## orthorhombic NbTeF2 (Immm)
r²SCAN+rVV10 results
V/N: 20.3 A^3/atom

## SrCuAsF7 (P-1)
r2SCAN results
theoretical density: 4.12 g cm⁻³
energy relative to competing phases: 46 meV per atom
E_coh: 4.17 eV per atom

## Ti3Fe3GaGe2 (P-62m), (20-21) surface
r2SCAN results
surface energy per unit area: 1.98 J/m2

## orthorhombic LuSc2Co4Pd2In3 (Immm)
r2SCAN results
formation energy from the elements: -0.44 eV per atom

## tetragonal Ti3Co5B2 (P4/mbm)
r2SCAN results
formation energy from the elements: -0.48 eV per atom

## Ti7FeC6N2 (Fm-3m), double counting: fixed, bands: r2scan, kelvin: 600
r²SCAN+DMFT at 600 K with a fixed double counting results
magnetic-ion PDOS normalized to the total DOS at the poorer DMFT gap edge (0 when the gap is absent or determined by a wide band): 0.00 %

## triclinic Ba2MnAlN3 (P-1)
r2SCAN results
theoretical density: 5.43 g cm⁻³
energy relative to competing phases: 157 meV per atom
E_coh: 4.47 eV per atom

## rhombohedral Ba2PI (R-3m)
r2SCAN results
theoretical E_g: 1.56 eV

## Sc3Se5 (C2/m)
r²SCAN+rVV10 results
net magnetization: 0.00 μB/atom

## tetragonal CaTa2Ni4 (P4/mmm)
r2SCAN results
formation energy from the elements: -0.24 eV per atom

## orthorhombic RbSrBr3 (Pnma)
r2SCAN results
V/N: 38.8 A^3/atom

## trigonal Sc3NbFe6Al2 (P3m1), double counting: fixed, bands: pbesol, kelvin: 600
PBEsol+DMFT at 600 K with a fixed double counting, paramagnetic results
PM-state E_gap (DMFT): 0.0 eV
effective mass enhancement from dynamical mean-field theory: 2.70
γ per formula unit (DMFT): 220.5 mJ/(mol K²)
max. long-lived local moment m_z (DMFT, PM phase): 1.10 μB
largest equal-time local moment along one axis in DMFT: 2.07 μB